Q: What does r²SCAN give for orthorhombic CrMn₂C (space group No. 63)?
A: The lattice constant a is 2.678 Å, the lattice constant b is 8.227 Å and the lattice constant c is 6.582 Å.

Q: What does r²SCAN give for orthorhombic YTiPd₆ (space group No. 25)?
A: The lattice constant a is 4.502 Å, the lattice constant b is 5.744 Å, the lattice constant c is 4.989 Å, the density is 9.979 g/cm³, the mean distance to the nearest neighbour is 2.759 Å and the mean distance from Pd to its 12 nearest neighbours is 2.836 Å.

Q: What does r²SCAN give for the point defect Te(As) in tetragonal Ga₃AlP₂As₂ (space group No. 115) (1 of 8 replaced)?
A: The lattice constant a is 3.974 Å, the lattice constant c is 11.12 Å, the mean distance from the doped site to its 4 nearest neighbours is 2.670 Å and the change in volume per atom is 1.953 %.

Q: What does HSE give for Sr2CN2F2 (space group P-3m1)?
A: The lattice constant a is 4.044 Å, the lattice constant c is 8.360 Å, the density is 3.552 g/cm³, the mean distance to the nearest neighbour is 1.954 Å and the shortest distance between two atoms is 1.226 Å.

Q: What does r²SCAN give for orthorhombic Ba₂SiSe₄ (space group No. 40)?
A: The lattice constant a is 10.61 Å, the lattice constant b is 11.02 Å and the lattice constant c is 7.736 Å.

Task: estimate the r²SCAN result for the point defect Nb(Ti) in L12 TiAl₃ (1 of 8 replaced).
Answer: lattice constant a 3.959 Å, mean distance from the doped site to its 12 nearest neighbours 2.814 Å and change in volume per atom 0.190 %

Q: What does r²SCAN give for the point defect B(C) (next to 6 Nb) in trigonal TaNb₂MoC₂ (space group No. 156) (1 of 8 replaced)?
A: The lattice constant a is 3.117 Å, the lattice constant c is 9.769 Å, the mean distance from the doped site to its 6 nearest neighbours is 2.217 Å and the change in volume per atom is 0.603 %.

Task: estimate the r²SCAN result for the point defect Bi(Te) (site 1 of 6) in monoclinic HgZn₂Te₃ (space group No. 8) (1 of 18 replaced).
Answer: lattice constant a 16.58 Å, lattice constant b 4.341 Å, lattice constant c 10.64 Å, mean distance from the doped site to its 4 nearest neighbours 2.757 Å and change in volume per atom 0.104 %

Q: What does r²SCAN give for the point defect N(O) (site 3 of 3) in orthorhombic Ca₃ZnO₄ (space group No. 31) (1 of 16 replaced)?
A: The lattice constant a is 7.665 Å, the lattice constant b is 6.617 Å, the lattice constant c is 4.798 Å, the mean distance from the doped site to its 5 nearest neighbours is 2.353 Å and the change in volume per atom is 0.731 %.

Q: What does r²SCAN give for the point defect Cd(Mg) in hexagonal Ca₂MgZn₃ (space group No. 194) (1 of 6 replaced)?
A: The lattice constant a is 5.711 Å, the lattice constant c is 9.105 Å, the mean distance from the doped site to its 6 nearest neighbours is 2.855 Å and the change in volume per atom is -0.510 %.

Task: estimate the r²SCAN result for the point defect Ge(P) (site 2 of 3) in tetragonal Ga₄BP₅ (space group No. 119) (1 of 25 replaced).
Answer: lattice constant a 3.706 Å, lattice constant c 26.90 Å, mean distance from the doped site to its 4 nearest neighbours 2.300 Å and change in volume per atom 0.429 %

Q: What does GGA-PBEsol give for the point defect Li(Ta) in M-type GdTaO₄ (space group No. 15) (1 of 4 replaced)?
A: The lattice constant a is 6.899 Å, the lattice constant b is 10.98 Å, the lattice constant c is 5.099 Å, the mean distance from the doped site to its 4 nearest neighbours is 2.059 Å and the change in volume per atom is -0.522 %.